Calculated properties

[r2SCAN+rVV10] ScNbN2 [No. 194]: shear modulus G = 207 GPa, elastic modulus (E) = 500 GPa